HfZrSi2O8 (space group I-4m2), Al_{Si} (site 1 of 2), Al doping level: 25% by DFT-r2SCAN -> theoretical largest gap near EF 5.370 eV, theoretical energy gap between occupied and unoccupied states 0.000 eV
Mn2ZnTe3 (space group P-3m1) by DFT-PBEsol -> density of states within about 0.4 eV of the Fermi energy 0.575 states/eV per atom, spin polarization P close to the Fermi level -12.37 %, largest atomic spin magnetic moment 3.781 Bohr magnetons
2H-AuAlO2 (space group P63/mmc), (11-20)-oriented surface, 5.9 Å thick layer by DFT-PBE -> mean NN distance 1.864 Å, height difference between the highest and lowest nuclei in the film 5.245 Å, smallest interatomic separation 1.789 Å
ordered Si0.75Ge0.25 (space group P-4m2) by GFN1-xTB (tight binding) -> G_VRH 43.11 GPa, E_Hill 109.9 GPa, elastic constant C11 145.0 GPa, elastic constant C12 38.27 GPa, elastic constant C13 59.94 GPa, elastic constant C33 123.3 GPa
HfZr2TaS8, Sc_{Zr} (site 1 of 2) in a sheet, 1 out of 4 by PET-OMAD-S (machine-learned potential) -> energy of substitution -0.4 eV
η2-AlCu, Cu_{Al}× (next to 5 Al and 6 Cu), aluminum-rich, 30 atoms/cell by PBEsol+D3(BJ) (remark: doubtful: it includes the strain energy of another functional's geometry) -> formation energy E_f 1.1 eV
GaAl2AsSb2 (space group Imm2) by PET-MAD-S 1.6 (machine-learned potential) -> lowest optical-branch frequency at the BZ center (negative for an imaginary mode) 67.32 cm⁻¹
TaTiB2 (space group R-3m), (10-10)-oriented surface, 5.6 Å thick layer by AM05 (remark: doubtful: it includes the strain energy of another functional's geometry) -> E_surf 2.6 J m⁻²